{"compound": "monoclinic HfO2", "space_group": "P21/c", "system": "Zr on Hf's site next to interstitial N, charge -1, on the O site with 3 Hf at 2.04 to 2.14 Å", "method": "r2SCAN meta-GGA", "q_Bader(O) for one atom 2.7 Å from the defect center [e]": -1.28, "q_Bader(O) for one atom 3.0 Å from the defect center [e]": -1.29, "q_Bader(Hf) for one atom 3.0 Å from the defect center [e]": 2.65, "q_Bader(O) for one atom 3.1 Å from the defect center [e]": -1.36, "q_Bader(O) for one atom 3.3 Å from the defect center [e]": -1.36, "average Bader charge of 2 O atoms 3.5 Å from the defect center [e]": -1.35}